First-principles data

CaMg₂Pd₂Sn₂ (R3̄m) / r2SCAN meta-GGA / mean Bader charge (Ca) 1.40 e / mean Bader charge (Mg) 1.55 e / mean Bader charge (Pd) -1.38 e / mean Bader charge (Sn) -0.87 e
CsCrV2O7 (P2/c) / r2SCAN+U / mean Bader charge (Cs) 0.91 e / mean Bader charge (Cr) 1.91 e / mean Bader charge (V) 2.29 e / mean Bader charge (O) -1.06 e
MgPd6Ga (Cmmm) / r2SCAN meta-GGA / mean Bader charge (Mg) 1.62 e / mean Bader charge (Pd) -0.38 e / mean Bader charge (Ga) 0.69 e
PdPtZn (Pm) / r2SCAN meta-GGA / mean Bader charge (Pd) -0.19 e / mean Bader charge (Pt) -0.42 e / mean Bader charge (Zn) 0.61 e
BaCu₂Ge₂ (P4/nmm) / r2SCAN meta-GGA / mean Bader charge (Ba) 1.23 e / mean Bader charge (Cu) -0.19 e / mean Bader charge (Ge) -0.43 e
fluorite-type RaF₂ / r2SCAN meta-GGA / mean Bader charge (Ra) 1.75 e / mean Bader charge (F) -0.88 e
PdGe12Si16P3 (P1) / r2SCAN meta-GGA / mean Bader charge (Pd) -0.49 e / mean Bader charge (Ge) -0.12 e / mean Bader charge (Si) 0.27 e / mean Bader charge (P) -0.80 e
Sc3ZrSn2 (Cmmm) / r2SCAN meta-GGA / mean Bader charge (Sc) 1.25 e / mean Bader charge (Zr) 0.09 e / mean Bader charge (Sn) -1.92 e
Sc₂CoGeSi (C2/m) / r2SCAN meta-GGA / mean Bader charge (Sc) 1.53 e / mean Bader charge (Co) -0.80 e / mean Bader charge (Ge) -1.58 e / mean Bader charge (Si) -0.67 e
La3Mg4Pt4 (Immm) / r2SCAN meta-GGA / mean Bader charge (La) 1.48 e / mean Bader charge (Mg) 1.47 e / mean Bader charge (Pt) -2.58 e
LaAu₈Zn₄ (I4/mmm) / r2SCAN meta-GGA / mean Bader charge (La) 1.74 e / mean Bader charge (Au) -0.48 e / mean Bader charge (Zn) 0.52 e
GaAlSe₃ (Cc) / r2SCAN+rVV10 / mean Bader charge (Ga) 1.07 e / mean Bader charge (Al) 2.21 e / mean Bader charge (Se) -1.09 e